fluorine occupying one selenium site in a single layer of 2H-WSe<sub>2</sub> in vacuum with both in-plane lattice constants expanded by 2%; HSE06; stable charge state at midgap Fermi level: 0.00 e; most positive thermodynamically stable charge: 1 e; stable charge state, min.: 0.00 e
Nb_W+F_S complex, two substituents on neighbouring sites, in isolated free-standing monolayer 2H-WS<sub>2</sub>; r2SCAN+rVV10; stable charge state at midgap Fermi level: 0.00 e
Te_S adjacent to V_S in the same S plane, free-standing 2H-MoS<sub>2</sub> single layer; r2SCAN+rVV10; stable charge state at midgap Fermi level: 0.00 e